Computed values

Crystal, Case, Functional, Wiberg bond index (WBI) for Ce–O(carboxyl), Wiberg bond index (WBI) for Ce–N(ligand ring), Smallest WBI between Ce and a coordinated water molecule, max Wiberg BO for Ce–aqua bonds
aqueous [Ce(C6H4NO2)(H2O)7]²⁺, "capped square antiprismatic, doublet, ligand bound by 1 carboxyl O and 1 ring N; ligand, in any protonation state: picolinate", ωB97M-V/SMD//B3LYP-D4 with no outer waters, 0.42, 0.30, 0.27, 0.29